Calculated properties

With DFT (PBEsol), we obtain for RuCuAl2 in Cm, #8 (remark: without LO-TO splitting) an ω_max(Γ) of 378 cm-1.
With DFT (PBEsol), we obtain for Mg2YSnN in P4/mmm, #123 (remark: without LO-TO splitting) an ω_max(Γ) of 404 cm-1.
With DFT (PBEsol), we obtain for TiRu6P4 in P-6m2, #187 (remark: without LO-TO splitting) an ω_max(Γ) of 484 cm-1.
With MACE-MPA-0 (machine-learned potential), we obtain for Na2TlInCl4 in P2/m, #10 (remark: without LO-TO splitting) an ω_max(Γ) of 155 cm-1.
Calculations on Sr2H3Br in P-3m1, #164 (in the unit cell of Ba2H3Br) with DFT (PBEsol) (remark: without LO-TO splitting) yield an ω_max(Γ) of 815 cm-1.
Calculations on Ag3Zn2Al in Cmmm, #65 with DFT (r2SCAN) (remark: without LO-TO splitting) yield an ω_max(Γ) of 243 cm-1.
Calculations on SrPtAs2 in P2/m, #10 with HISS (remark: without LO-TO splitting) yield an ω_max(Γ) of 243 cm-1.
Calculations on FrCsAt2 in P4/mmm, #123 (biaxially strained by +1.6% in the (001) plane) with DFT (r2SCAN) (remark: without LO-TO splitting) yield an ω_max(Γ) of 49 cm-1.